First-principles data

[r²SCAN] amorphous Ga-Zn oxide (Ga:Zn = 2:1), O atom (bonded to 2 Ga and 1 Zn; 3.71 Å from the defect) at interstitial H (charge +1; as a hydroxyl; nearest metals Ga at 2.3 Å, Zn at 2.6 Å, Zn at 2.6 Å, Ga at 3.0 Å and Zn at 3.3 Å) (remark: not checked against measurements; a learned potential made the glass; without the cell's charged background, about 0.2 eV higher per unit of positive charge; with the core hole its sign may differ): initial-state O 1s core-level shift (CLS) from the mean O binding energy in the defect-free film = 0.16 eV, defect-induced initial-state shift in the O 1s binding energy of the same atom = -0.14 eV
[r²SCAN] amorphous multicomponent oxide with In, Ga and Zn cations in a mole ratio of 3:2:1, O atom (bonded to 2 In and 2 Ga; 2.43 Å from the defect) at an O vacancy holding two H (charge +2; as one H on metal and a hydroxyl; the missing O was bonded to 2 In and 2 Ga; nearest metals Ga at 1.7 Å, In at 2.3 Å, In at 2.4 Å, Ga at 2.6 Å and In at 3.5 Å) (remark: not checked against measurements; a learned potential made the glass; without the cell's charged background, about 0.2 eV higher per unit of positive charge; with the core hole its sign may differ): initial-state O 1s core-level shift (CLS) from the mean O binding energy in the defect-free film = 0.04 eV, defect-induced initial-state shift in the O 1s binding energy of the same atom = 0.23 eV
[r²SCAN] amorphous multicomponent oxide with In, Ga and Zn cations in a mole ratio of 1:3:6, O atom (neighbours Zn at 1.92 Å (which has 4 O), Zn at 1.92 Å (4 O), Zn at 1.96 Å (4 O), In at 2.15 Å (6 O); 2.64 Å from the defect) at an O vacancy (charge +2; the missing O was bonded to 1 Ga and 2 Zn; nearest metals Zn at 2.3 Å, Zn at 2.4 Å, Ga at 2.5 Å, Zn at 2.9 Å and Ga at 3.0 Å) (remark: not checked against measurements; a learned potential made the glass; without the cell's charged background, about 0.2 eV higher per unit of positive charge; with the core hole its sign may differ): initial-state O 1s core-level shift (CLS) from the mean O binding energy in the defect-free film = 0.25 eV, defect-induced initial-state shift in the O 1s binding energy of the same atom = 0.62 eV
[r²SCAN] amorphous multicomponent oxide with In, Ga and Zn cations in a mole ratio of 1:3:2, O atom (bonded to 1 In, 1 Ga and 1 Zn; 2.55 Å from the defect) at interstitial H (charge -1; as a hydroxyl; nearest metals Zn at 2.4 Å, Zn at 2.4 Å, Zn at 2.4 Å, Ga at 2.6 Å and In at 2.7 Å) (remark: not checked against measurements; a learned potential made the glass; metals trap two of the electrons, and in HSE06 such forms are almost never as stable as charge +1; includes a lasting rearrangement of the glass; without the cell's charged background, about 0.2 eV higher per unit of positive charge; with the core hole its sign may differ): initial-state O 1s core-level shift (CLS) from the mean O binding energy in the defect-free film = -0.16 eV, defect-induced initial-state shift in the O 1s binding energy of the same atom = -0.01 eV
[r²SCAN] amorphous In-Zn mixed oxide with a molar In-to-Zn ratio of 1:3, O atom (bonded to 1 In and 3 Zn; 3.89 Å from the defect) at an O vacancy (charge +2; the missing O was bonded to 1 In and 3 Zn; nearest metals Zn at 2.3 Å, In at 2.3 Å, Zn at 2.6 Å, Zn at 2.7 Å and Zn at 2.7 Å) (remark: not checked against measurements; a learned potential made the glass; without the cell's charged background, about 0.2 eV higher per unit of positive charge; with the core hole its sign may differ): initial-state O 1s core-level shift (CLS) from the mean O binding energy in the defect-free film = 0.02 eV, defect-induced initial-state shift in the O 1s binding energy of the same atom = 0.24 eV
[r²SCAN] amorphous multicomponent oxide with In, Ga and Zn cations in a mole ratio of 1:4:1, O atom (bonded to 3 Ga; 2.47 Å from the defect) at interstitial H (charge -1; as H on metal; nearest metals Ga at 1.7 Å, Zn at 1.9 Å, Ga at 2.5 Å, Ga at 2.6 Å and Ga at 3.2 Å) (remark: not checked against measurements; a learned potential made the glass; usually not the lowest form at this charge; without the cell's charged background, about 0.2 eV higher per unit of positive charge; with the core hole its sign may differ): initial-state O 1s core-level shift (CLS) from the mean O binding energy in the defect-free film = -0.41 eV, defect-induced initial-state shift in the O 1s binding energy of the same atom = -0.50 eV
[r²SCAN] a-InGaZnO4 (cooling rate 270 K/ps), O atom (bonded to 1 In, 1 Ga and 1 Zn; 3.38 Å from the defect) at interstitial H (charge -1; as a hydroxyl; nearest metals In at 2.4 Å, In at 2.6 Å, Zn at 2.6 Å, Zn at 2.8 Å and Ga at 2.9 Å) (remark: not checked against measurements; a learned potential made the glass; it may ionize in a larger cell; metals trap two of the electrons, and in HSE06 such forms are almost never as stable as charge +1; includes a lasting rearrangement of the glass; without the cell's charged background, about 0.2 eV higher per unit of positive charge; with the core hole its sign may differ): initial-state O 1s core-level shift (CLS) from the mean O binding energy in the defect-free film = -0.18 eV, defect-induced initial-state shift in the O 1s binding energy of the same atom = 0.30 eV
[r²SCAN] amorphous multicomponent oxide with In, Ga and Zn cations in a mole ratio of 2:3:1, O atom (bonded to 2 Ga and 1 Zn; 3.11 Å from the defect) at interstitial H (charge +1; as a hydroxyl; nearest metals Ga at 2.4 Å, In at 2.5 Å, Ga at 2.5 Å, Ga at 2.8 Å and Ga at 3.0 Å) (remark: not checked against measurements; a learned potential made the glass; includes a lasting rearrangement of the glass; without the cell's charged background, about 0.2 eV higher per unit of positive charge; with the core hole its sign may differ): initial-state O 1s core-level shift (CLS) from the mean O binding energy in the defect-free film = -0.05 eV, defect-induced initial-state shift in the O 1s binding energy of the same atom = -0.01 eV
[r²SCAN] amorphous multicomponent oxide with In, Ga and Zn cations in a mole ratio of 5:1:6, O atom (bonded to 3 In and 1 Zn; 2.68 Å from the defect) at interstitial H (charge -1; as H on metal; nearest metals In at 1.9 Å, In at 2.1 Å, Zn at 2.7 Å, Zn at 2.9 Å and In at 3.1 Å) (remark: not checked against measurements; a learned potential made the glass; usually not the lowest form at this charge; without the cell's charged background, about 0.2 eV higher per unit of positive charge; with the core hole its sign may differ): initial-state O 1s core-level shift (CLS) from the mean O binding energy in the defect-free film = 0.49 eV, defect-induced initial-state shift in the O 1s binding energy of the same atom = 0.52 eV
[r²SCAN] amorphous Ga-Zn oxide (Ga:Zn = 1:2), O atom (neighbours Zn at 1.94 Å (which has 4 O), Ga at 1.95 Å (4 O), Zn at 1.99 Å (4 O), Zn at 2.06 Å (5 O); 3.65 Å from the defect) at interstitial H (charge -1; as H on metal; nearest metals Zn at 1.7 Å, Ga at 1.7 Å, Ga at 2.7 Å, Zn at 2.8 Å and Zn at 3.1 Å) (remark: not checked against measurements; a learned potential made the glass; usually not the lowest form at this charge; without the cell's charged background, about 0.2 eV higher per unit of positive charge; with the core hole its sign may differ): initial-state O 1s core-level shift (CLS) from the mean O binding energy in the defect-free film = -0.30 eV, defect-induced initial-state shift in the O 1s binding energy of the same atom = -0.43 eV
[r²SCAN] amorphous In-Ga-Zn oxide (In:Ga:Zn = 3:1:1), O atom (bonded to 4 In; 3.94 Å from the defect) at interstitial H (charge -1; as H on metal; nearest metals Zn at 1.6 Å, In at 1.9 Å, In at 2.3 Å, Zn at 3.0 Å and Zn at 3.5 Å) (remark: not checked against measurements; a learned potential made the glass; usually not the lowest form at this charge; without the cell's charged background, about 0.2 eV higher per unit of positive charge; with the core hole its sign may differ): initial-state O 1s core-level shift (CLS) from the mean O binding energy in the defect-free film = -0.25 eV, defect-induced initial-state shift in the O 1s binding energy of the same atom = -0.09 eV
[r²SCAN] amorphous In-Ga oxide (In:Ga = 1:2), O atom (bonded to 3 Ga; 3.68 Å from the defect) at an O vacancy (charge +2; the missing O was bonded to 3 Ga; nearest metals Ga at 1.9 Å, Ga at 2.2 Å, Ga at 2.6 Å, In at 2.8 Å and Ga at 3.1 Å) (remark: not checked against measurements; a learned potential made the glass; includes a lasting rearrangement of the glass; without the cell's charged background, about 0.2 eV higher per unit of positive charge; with the core hole its sign may differ): initial-state O 1s core-level shift (CLS) from the mean O binding energy in the defect-free film = 0.01 eV, defect-induced initial-state shift in the O 1s binding energy of the same atom = 0.17 eV
[r²SCAN] amorphous Ga-Zn mixed oxide with a molar Ga-to-Zn ratio of 1:5, O atom (bonded to 1 Ga and 3 Zn; 2.77 Å from the defect) at an O vacancy (charge 0; the missing O was bonded to 2 Ga and 1 Zn; nearest metals Ga at 1.5 Å, Ga at 1.5 Å, Zn at 2.1 Å, Zn at 3.0 Å and Zn at 3.4 Å) (remark: not checked against measurements; a learned potential made the glass; with the core hole its sign may differ): initial-state O 1s core-level shift (CLS) from the mean O binding energy in the defect-free film = -0.49 eV, defect-induced initial-state shift in the O 1s binding energy of the same atom = -0.04 eV
[r²SCAN] amorphous In-Ga mixed oxide with a molar In-to-Ga ratio of 3:1, O atom (bonded to 2 In and 1 Ga; 3.86 Å from the defect) at an O vacancy (charge +2; the missing O was bonded to 3 In and 1 Ga; nearest metals In at 2.1 Å, In at 2.2 Å, In at 2.6 Å, Ga at 2.6 Å and In at 3.6 Å) (remark: not checked against measurements; a learned potential made the glass; without the cell's charged background, about 0.2 eV higher per unit of positive charge; with the core hole its sign may differ): initial-state O 1s core-level shift (CLS) from the mean O binding energy in the defect-free film = 0.28 eV, defect-induced initial-state shift in the O 1s binding energy of the same atom = 0.01 eV
[r²SCAN] amorphous In-Ga mixed oxide with a molar In-to-Ga ratio of 1:1, O atom (bonded to 1 In and 2 Ga; 3.22 Å from the defect) at interstitial H (charge -1; as H on metal; nearest metals In at 1.8 Å, Ga at 2.9 Å, Ga at 3.0 Å, Ga at 3.2 Å and Ga at 3.3 Å) (remark: not checked against measurements; a learned potential made the glass; usually not the lowest form at this charge; without the cell's charged background, about 0.2 eV higher per unit of positive charge; with the core hole its sign may differ): initial-state O 1s core-level shift (CLS) from the mean O binding energy in the defect-free film = -0.44 eV, defect-induced initial-state shift in the O 1s binding energy of the same atom = -0.01 eV
[r²SCAN] amorphous Ga-Zn oxide (Ga:Zn = 5:1), O atom (bonded to 3 Ga; to 3 Ga and 1 Zn without the defect; 2.78 Å from the defect) at an O vacancy (charge +2; the missing O was bonded to 3 Ga; nearest metals Ga at 2.0 Å, Ga at 2.1 Å, Ga at 2.7 Å, Ga at 2.7 Å and Zn at 3.2 Å) (remark: not checked against measurements; a learned potential made the glass; without the cell's charged background, about 0.2 eV higher per unit of positive charge; with the core hole its sign may differ): initial-state O 1s core-level shift (CLS) from the mean O binding energy in the defect-free film = 0.65 eV, defect-induced initial-state shift in the O 1s binding energy of the same atom = 0.12 eV
[r²SCAN] amorphous In-Zn mixed oxide with a molar In-to-Zn ratio of 1:2, O atom (bonded to 3 In and 1 Zn; 3.06 Å from the defect) at an O vacancy (charge +2; the missing O was bonded to 1 In and 3 Zn; nearest metals Zn at 1.8 Å, In at 2.5 Å, Zn at 2.5 Å, Zn at 2.6 Å and In at 3.3 Å) (remark: not checked against measurements; a learned potential made the glass; includes a lasting rearrangement of the glass; without the cell's charged background, about 0.2 eV higher per unit of positive charge; with the core hole its sign may differ): initial-state O 1s core-level shift (CLS) from the mean O binding energy in the defect-free film = 0.13 eV, defect-induced initial-state shift in the O 1s binding energy of the same atom = 0.20 eV
[r²SCAN] a-Ga2O3, O atom (bonded to 3 Ga; 2.80 Å from the defect) at an O vacancy holding one H (charge -1; as H on metal; the missing O was bonded to 3 Ga; nearest metals Ga at 1.7 Å, Ga at 1.7 Å, Ga at 2.0 Å, Ga at 3.3 Å and Ga at 3.3 Å) (remark: not checked against measurements; a learned potential made the glass; metals trap two of the electrons; without the cell's charged background, about 0.2 eV higher per unit of positive charge; with the core hole its sign may differ): initial-state O 1s core-level shift (CLS) from the mean O binding energy in the defect-free film = -0.10 eV, defect-induced initial-state shift in the O 1s binding energy of the same atom = -0.28 eV
[r²SCAN] amorphous In-Zn mixed oxide with a molar In-to-Zn ratio of 5:1, O atom (bonded to 4 In; to 3 In without the defect; 3.34 Å from the defect) at an O vacancy (charge +2; the missing O was bonded to 3 In and 1 Zn; nearest metals Zn at 2.1 Å, In at 2.4 Å, In at 2.5 Å, In at 2.6 Å and In at 3.1 Å) (remark: not checked against measurements; a learned potential made the glass; without the cell's charged background, about 0.2 eV higher per unit of positive charge; with the core hole its sign may differ): initial-state O 1s core-level shift (CLS) from the mean O binding energy in the defect-free film = -0.42 eV, defect-induced initial-state shift in the O 1s binding energy of the same atom = -0.10 eV
[r²SCAN] amorphous In-Zn mixed oxide with a molar In-to-Zn ratio of 1:1, O atom (neighbours Zn at 1.94 Å (which has 4 O), Zn at 1.98 Å (5 O), In at 2.11 Å (5 O), In at 2.21 Å (6 O)), defect-free, melt-quenched sample 6 (remark: not checked against measurements; a learned potential made the glass): initial-state O 1s core-level shift (CLS) from the mean O binding energy in the defect-free film = 0.12 eV
[r²SCAN] amorphous In-Zn mixed oxide with a molar In-to-Zn ratio of 2:1, O atom (bonded to 3 In and 1 Zn; to 2 In and 1 Zn without the defect; 3.84 Å from the defect) at an O vacancy (charge 0; the missing O was bonded to 4 In; nearest metals In at 1.7 Å, In at 2.4 Å, In at 2.5 Å, In at 2.8 Å and Zn at 3.7 Å) (remark: not checked against measurements; a learned potential made the glass; includes a lasting rearrangement of the glass; with the core hole its sign may differ): initial-state O 1s core-level shift (CLS) from the mean O binding energy in the defect-free film = 0.14 eV, defect-induced initial-state shift in the O 1s binding energy of the same atom = 0.33 eV
[r²SCAN] amorphous multicomponent oxide with In, Ga and Zn cations in a mole ratio of 1:2:1, O atom (bonded to 3 Ga; 3.28 Å from the defect) at interstitial H (charge -1; as a hydroxyl; nearest metals Ga at 2.4 Å, Ga at 2.4 Å, In at 2.8 Å, Ga at 2.9 Å and Ga at 3.0 Å) (remark: not checked against measurements; a learned potential made the glass; it may ionize in a larger cell; metals trap two of the electrons, and in HSE06 such forms are almost never as stable as charge +1; includes a lasting rearrangement of the glass; without the cell's charged background, about 0.2 eV higher per unit of positive charge; with the core hole its sign may differ): initial-state O 1s core-level shift (CLS) from the mean O binding energy in the defect-free film = -0.14 eV, defect-induced initial-state shift in the O 1s binding energy of the same atom = -0.10 eV
[r²SCAN] amorphous multicomponent oxide with In, Ga and Zn cations in a mole ratio of 1:1:2, O atom (bonded to 1 In, 1 Ga and 2 Zn; 2.93 Å from the defect) at an O vacancy with one H 2.1 Å away (charge -1; as H on metal; the missing O was bonded to 2 Ga and 1 Zn; the metals nearest to the vacant site are Ga at 1.4 Å, Ga at 1.4 Å, Zn at 2.1 Å, In at 3.1 Å and Zn at 3.1 Å) (remark: not checked against measurements; a learned potential made the glass; metals trap two of the electrons, and in HSE06 such forms are almost never as stable as charge +1; without the cell's charged background, about 0.2 eV higher per unit of positive charge; with the core hole its sign may differ): initial-state O 1s core-level shift (CLS) from the mean O binding energy in the defect-free film = -0.23 eV, defect-induced initial-state shift in the O 1s binding energy of the same atom = -0.49 eV
[r²SCAN] amorphous multicomponent oxide with In, Ga and Zn cations in a mole ratio of 2:1:3, O atom (bonded to 1 In, 2 Ga and 1 Zn; 2.94 Å from the defect) at interstitial H (charge +1; as a hydroxyl; nearest metals Zn at 2.4 Å, Zn at 2.5 Å, In at 2.5 Å, Ga at 2.7 Å and In at 2.7 Å) (remark: not checked against measurements; a learned potential made the glass; includes a lasting rearrangement of the glass; without the cell's charged background, about 0.2 eV higher per unit of positive charge; with the core hole its sign may differ): initial-state O 1s core-level shift (CLS) from the mean O binding energy in the defect-free film = 0.79 eV, defect-induced initial-state shift in the O 1s binding energy of the same atom = 0.12 eV
[r²SCAN] amorphous In-Ga-Zn oxide (In:Ga:Zn = 2:1:1), O atom (bonded to 2 In and 2 Zn; 3.79 Å from the defect) at an O vacancy with one H 2.1 Å away (charge -1; as H on metal; the missing O was bonded to 2 In and 1 Ga; the metals nearest to the vacant site are Ga at 1.5 Å, In at 1.7 Å, In at 2.3 Å, Ga at 3.8 Å and In at 3.9 Å) (remark: not checked against measurements; a learned potential made the glass; metals trap two of the electrons, and in HSE06 such forms are almost never as stable as charge +1; without the cell's charged background, about 0.2 eV higher per unit of positive charge; with the core hole its sign may differ): initial-state O 1s core-level shift (CLS) from the mean O binding energy in the defect-free film = -0.30 eV, defect-induced initial-state shift in the O 1s binding energy of the same atom = 0.04 eV
[r²SCAN] amorphous multicomponent oxide with In, Ga and Zn cations in a mole ratio of 2:1:2, O atom (bonded to 2 In and 1 Ga; 3.26 Å from the defect) at interstitial H (charge -1; as a hydroxyl; nearest metals In at 2.6 Å, In at 2.7 Å, Ga at 2.7 Å, In at 2.8 Å and In at 3.0 Å) (remark: not checked against measurements; a learned potential made the glass; it may ionize in a larger cell; metals trap two of the electrons, and in HSE06 such forms are almost never as stable as charge +1; includes a lasting rearrangement of the glass; without the cell's charged background, about 0.2 eV higher per unit of positive charge; with the core hole its sign may differ): initial-state O 1s core-level shift (CLS) from the mean O binding energy in the defect-free film = -0.14 eV, defect-induced initial-state shift in the O 1s binding energy of the same atom = 0.11 eV
[r²SCAN] amorphous multicomponent oxide with In, Ga and Zn cations in a mole ratio of 5:1:3, O atom (bonded to 3 In and 1 Zn; to 3 In without the defect; 2.96 Å from the defect) at an O vacancy holding one H (charge -1; as H on metal; the missing O was bonded to 2 In and 2 Zn; nearest metals In at 1.7 Å, In at 2.0 Å, Zn at 2.3 Å, Zn at 2.9 Å and Ga at 3.6 Å) (remark: not checked against measurements; a learned potential made the glass; it may ionize in a larger cell; metals trap two of the electrons, and in HSE06 such forms are almost never as stable as charge +1; without the cell's charged background, about 0.2 eV higher per unit of positive charge; with the core hole its sign may differ): initial-state O 1s core-level shift (CLS) from the mean O binding energy in the defect-free film = 0.27 eV, defect-induced initial-state shift in the O 1s binding energy of the same atom = 0.50 eV
[r²SCAN] amorphous In-Ga oxide (In:Ga = 2:1), O atom (bonded to 1 In and 2 Ga; 3.64 Å from the defect) at interstitial H (charge -1; as H on metal; nearest metals In at 1.8 Å, In at 2.0 Å, Ga at 2.4 Å, Ga at 3.3 Å and Ga at 3.6 Å) (remark: not checked against measurements; a learned potential made the glass; usually not the lowest form at this charge; without the cell's charged background, about 0.2 eV higher per unit of positive charge; with the core hole its sign may differ): initial-state O 1s core-level shift (CLS) from the mean O binding energy in the defect-free film = -0.05 eV, defect-induced initial-state shift in the O 1s binding energy of the same atom = 0.08 eV
[r²SCAN] amorphous In-Ga-Zn oxide (In:Ga:Zn = 4:1:1), O atom (bonded to 2 In and 1 Ga; 3.21 Å from the defect) at an O vacancy (charge 0; the missing O was bonded to 4 In; nearest metals In at 2.0 Å, In at 2.1 Å, In at 2.5 Å, In at 2.7 Å and Ga at 3.4 Å) (remark: not checked against measurements; a learned potential made the glass; with the core hole its sign may differ): initial-state O 1s core-level shift (CLS) from the mean O binding energy in the defect-free film = 0.16 eV, defect-induced initial-state shift in the O 1s binding energy of the same atom = -0.05 eV
[r²SCAN] amorphous In-Ga mixed oxide with a molar In-to-Ga ratio of 1:5, O atom (bonded to 3 Ga; 2.65 Å from the defect) at an O vacancy holding two H (charge 0; as two H on metals; the missing O was bonded to 3 Ga; nearest metals Ga at 1.9 Å, Ga at 1.9 Å, Ga at 2.1 Å, Ga at 3.1 Å and Ga at 3.6 Å) (remark: not checked against measurements; a learned potential made the glass; with the core hole its sign may differ): initial-state O 1s core-level shift (CLS) from the mean O binding energy in the defect-free film = -0.48 eV, defect-induced initial-state shift in the O 1s binding energy of the same atom = 0.06 eV
[r²SCAN] amorphous Ga-Zn mixed oxide with a molar Ga-to-Zn ratio of 1:1, O atom (bonded to 2 Ga and 1 Zn; 2.35 Å from the defect) at interstitial H (charge -1; as a hydroxyl; nearest metals Ga at 2.4 Å, Ga at 2.6 Å, Zn at 2.7 Å, Ga at 2.8 Å and Ga at 2.8 Å) (remark: not checked against measurements; a learned potential made the glass; metals trap two of the electrons; without the cell's charged background, about 0.2 eV higher per unit of positive charge; with the core hole its sign may differ): initial-state O 1s core-level shift (CLS) from the mean O binding energy in the defect-free film = 0.39 eV, defect-induced initial-state shift in the O 1s binding energy of the same atom = -0.13 eV